DFT results

We ran r2SCAN+rVV10 shifted to the HSE06 gap on Rb3PuCl7 in Cm and found that its theoretical onset above band gap is 0.23 eV, its onset of direct absorption at 10 per μm is 4.41 eV, its direct absorption at 589 nm is 0.55 per μm and its efficiency of an ideal solar cell 0.5 μm thick by direct absorption is 17.3 %.
We ran r²SCAN on V6Fe7 in R-3m, No. 166 and found that its resistivity times mean free path along worst axis is 19.0 ×10⁻¹⁶ Ω m² and its spin polarisation of current is -4 %.
We ran r²SCAN on Ag8Al2Sn in C2/m, No. 12 and found that its states at Fermi level with spin-orbit coupling is 0.26 per eV per atom.
When La12Ni6Zn in Im-3 is calculated with r²SCAN, the plasma frequency is 2.20 eV, the rms Fermi velocity is 2.41 ×10⁵ m/s and the resistivity times mean free path is 26.4 ×10⁻¹⁶ Ω m².
We ran r2SCAN+rVV10 on LiTlReBr6 in P-31c, No. 163 and found that its electron effective mass is 5.20 m_e.
When Mo5SiP2 in Immm, No. 71 is calculated with r²SCAN, the colour CIELAB (L*) is 76, the colour CIELAB (a*) is 2, the colour CIELAB (b*) is -3 and the colour CIELAB (C*) is 3.
When K5Ti2F12 in P1, No. 1 is calculated with r2SCAN+U shifted to the HSE06 gap, the refractive index at long wavelengths is 1.44, the electronic permittivity is 2.06, the refractive index at 589 nm is 1.43, the birefringence at long wavelengths is 0.017, the birefringence at 589 nm is 0.011 and the onset of direct absorption at 1 per μm is 1.28 eV.
When SrTl in Pm-3m, No. 221 is calculated with r²SCAN, the colour CIELAB (L*) is 80, the colour CIELAB (a*) is 17, the colour CIELAB (b*) is -1 and the colour CIELAB (C*) is 17.
When CsAuS3 in C2/c, No. 15 is calculated with r2SCAN+rVV10 shifted to the HSE06 gap, the refractive index at long wavelengths is 2.27, the electronic permittivity is 5.15, the refractive index at 589 nm is 2.41, the birefringence at long wavelengths is 0.308, the birefringence at 589 nm is 0.380 and the Abbe number is 11.
When Ni4IrPd in P4/mmm, No. 123 is calculated with r²SCAN, the nearest neighbours (Ni–Ni) is 2.46 Å, the nearest neighbours (Ni–Ir) is 2.59 Å and the nearest neighbours (Pd–Pd) is 2.62 Å.
When Sn in I4/m is calculated with r²SCAN, the absorption of a small sphere in water (400 to 700 nm) is 5.5 μm²/μm³ and the absorption of a small sphere in water (700 to 1350 nm) is 1.1 μm²/μm³.
When RbMo3Te3 in P63/m is calculated with r2SCAN+rVV10, the formation energy is -0.6 eV/atom.
When Sr2MnSi2O7 melilite is calculated with HSE06, the sizes of the largest moments within atomic spheres (Mn) is 4.07 μB.
We ran r²SCAN on CrFe4Co in P4/mmm, No. 123 and found that its field gradient Vzz (Cr) is 3.41 ×10²¹ V/m², its field gradient's asymmetry (Cr) is 0.00, its quadrupole coupling size (Cr) is 12.4 MHz, its highest NQR line (Cr) is 6.18 MHz and its field gradient Vzz (Co) is -0.02 ×10²¹ V/m².
We ran r²SCAN on 24R-silicon carbide and found that its distance to the next valence band is 0.00 eV.
When Ba2HfTiO6 in Fm-3m is calculated with r²SCAN, the formation energy is -3.5 eV/atom.